At the BEEF-vdW level, Mn2B (space group I4/mcm, tetragonal) shows an average DOS within approximately ±0.2 eV of the Fermi level of 0.911 states/eV per atom.
According to rev-vdW-DF2, Sn2PtSe6 (space group C2/m) (-1% biaxial strain in the (001) plane) has an average DOS within approximately ±0.2 eV of the Fermi level of 0.044 states/eV per atom, a strain energy E_s of 1.144 meV/atom and an average in-plane stress (tensile positive) of -0.731 GPa.
At the PBEsol level, A15 V3Sn shows an average DOS within approximately ±0.2 eV of the Fermi level of 1.627 states/eV per atom.
At the EV93 level, NbMoF6 (space group Fm-3m) shows an average DOS within approximately ±0.2 eV of the Fermi level of 0.666 states/eV per atom, a spin polarization near the Fermi level of -100 % and a largest local magnetic moment (spin contribution) of 2.394 Bohr magnetons.
At the PBEsol level, CoAg2Cu2 (space group I4/mmm, tetragonal) shows an average DOS within approximately ±0.2 eV of the Fermi level of 0.757 states/eV per atom, a spin polarization near the Fermi level of -61.84 %, a largest local magnetic moment (spin contribution) of 1.478 Bohr magnetons, a magnetocrystalline anisotropy energy E_MCA (positive favors an easy axis) of 0.049 meV/atom, a MAE density (easy axis if positive) of 0.593 MJ/m³ and a μ_orb of the most magnetic element of 0.109 Bohr magnetons.
According to PBEsol+SOC, Fe2Pd3Ni3 (space group Pm, monoclinic) has an average DOS within approximately ±0.2 eV of the Fermi level of 1.048 states/eV per atom, a largest local magnetic moment (spin contribution) of 2.751 Bohr magnetons and a maximum on-site orbital magnetic moment (absolute value) of 0.062 Bohr magnetons.
According to r2SCAN, LaRuC2 (space group Cmcm, orthorhombic) has an average DOS within approximately ±0.2 eV of the Fermi level of 0.518 states/eV per atom.
According to PBEsol+SOC, CoV (space group Pm-3m, cubic) (under uniaxial strain of -1% in the [110] direction) has an average DOS within approximately ±0.2 eV of the Fermi level of 1.093 states/eV per atom, a largest local magnetic moment (spin contribution) of 1.169 Bohr magnetons and a maximum on-site orbital magnetic moment (absolute value) of 0.036 Bohr magnetons.